formula; system; method; remark; lower limit of the base-10 logarithm of the rate of uptake on TiN(100) relative to that on SiO₂ at 150 °C; upper limit of lg(R_TiN(100)/R_SiO₂) at T = 150 °C
bare TiN(100) vs. amorphous SiO₂ (4.1 OH nm⁻²); "initial uptake of (1-ethyl-1,4-cyclohexadiene)(ethylbenzene)ruthenium after the inhibitor acetic acid (100 Pa; a layer with a one-molecule gap in each cell wherever it stays), precursor pressure of 10 Pa"; transition-state theory on rev-vdW-DF2//r2SCAN+rVV10 (no better than guessing on published processes); "this method missed its lab check on sticking probabilities; first steps on ideal surfaces, not a film's selectivity; one patch of a glass that a learned potential made; the limits are for a further step that takes 1 s or no time; the reference surface relaxed to a lower form; the slab has a lower form; this approach missed its lab check on selectivity; uptake on SiO2 is rough; uptake on TiN(100) is rough"; -17.6; -11.4